| crystal | system | method | remark | core-level C 1s binding-energy shift (relative to C bonded to 2 H, C and Si in gaseous APTES) [eV] |
|---|---|---|---|---|
| amorphous SiO2 bearing 4.1 OH groups per square nanometer | C atom (in a molecule with no bond to the surface; bonded to 2 H, C and Si) of intact adsorbed (3-aminopropyl)triethoxysilane, surface coverage 0.69 nm⁻² | PBEsol ΔSCF on r2SCAN+rVV10 geometries | not checked against measurements; one small patch, and a learned potential made the glass; the surface is metastable, as it has a lower form | 0.55 |